First-principles data

Within r2SCAN ΔSCF on r2SCAN+rVV10 geometries, a surface In atom (bonded to 4 O, and to O of the adsorbate; 1.2 Å below the adsorbate-free surface's top heavy atom) beside intact adsorbed RuO4 on bare amorphous InGaZnO4 (coverage 0.86 per nm²) (remark: its lab check passed, but had no case like this; one small patch, and a learned potential made the glass) is found to have a core-level In 3d5/2 binding-energy shift (relative to the substrate's own line) of 0.20 eV, an initial-state part of the In 3d5/2 shift (relative to the substrate's own line) of 0.14 eV and a final-state (screening) part of the In 3d5/2 shift (relative to the substrate's own line) of 0.06 eV.